At the Boltzmann equation in r²SCAN+U, with F's mass set to 1 level, WO₂F (space group C2/c, monoclinic) (temperature: 300, grain: 50, mass of: F, mass: 1.0) shows a mean width of the phonons, as a share of their frequency, at 300 K by the Boltzmann equation in r2SCAN+U, with one element's mass changed of 1.83 %, a share of the lattice thermal conductivity that is tunnelling between modes at 300 K by the Boltzmann equation in r2SCAN+U, with one element's mass changed of 2.01 %, a share of the heat-carrying phonons' scattering that is by four-phonon collisions at 300 K by the Boltzmann equation in r2SCAN+U, with one element's mass changed of 10.2 % and a free path beyond which half of the heat is carried at 300 K by the Boltzmann equation in r2SCAN+U, with one element's mass changed of 24.3 nm. At the Boltzmann equation in r²SCAN+U, with Ag's mass set to 63.5 level, 2H-AgFeO₂ (temperature: 300, mass of: Ag, mass: 63.5) shows a mean width of the phonons, as a share of their frequency, at 300 K by the Boltzmann equation in r2SCAN+U, with one element's mass changed of 1.70 %, a share of the lattice thermal conductivity that is tunnelling between modes at 300 K by the Boltzmann equation in r2SCAN+U, with one element's mass changed of 0.95 %, a share of the heat-carrying phonons' scattering that is by four-phonon collisions at 300 K by the Boltzmann equation in r2SCAN+U, with one element's mass changed of 14.1 % and a free path beyond which half of the heat is carried at 300 K by the Boltzmann equation in r2SCAN+U, with one element's mass changed of 52.3 nm. At the Boltzmann equation in r²SCAN+U, with Mg's mass set to 139 level, MgNi₄O₈ (space group R3̄m, rhombohedral) (temperature: 300, mass of: Mg, mass: 139.0) shows a mean width of the phonons, as a share of their frequency, at 300 K by the Boltzmann equation in r2SCAN+U, with one element's mass changed of 0.75 %, a share of the lattice thermal conductivity that is tunnelling between modes at 300 K by the Boltzmann equation in r2SCAN+U, with one element's mass changed of 1.92 %, a share of the heat-carrying phonons' scattering that is by four-phonon collisions at 300 K by the Boltzmann equation in r2SCAN+U, with one element's mass changed of 4.4 % and a free path beyond which half of the heat is carried at 300 K by the Boltzmann equation in r2SCAN+U, with one element's mass changed of 32.8 nm. At the Boltzmann equation in r²SCAN+U, with Hf's mass set to 91.2 level, CrHf2O6 (space group P-1) (temperature: 300, mass of: Hf, mass: 91.2) shows a mean width of the phonons, as a share of their frequency, at 300 K by the Boltzmann equation in r2SCAN+U, with one element's mass changed of 1.88 %, a share of the lattice thermal conductivity that is tunnelling between modes at 300 K by the Boltzmann equation in r2SCAN+U, with one element's mass changed of 3.83 %, a share of the heat-carrying phonons' scattering that is by four-phonon collisions at 300 K by the Boltzmann equation in r2SCAN+U, with one element's mass changed of 2.2 % and a free path beyond which half of the heat is carried at 300 K by the Boltzmann equation in r2SCAN+U, with one element's mass changed of 30.1 nm.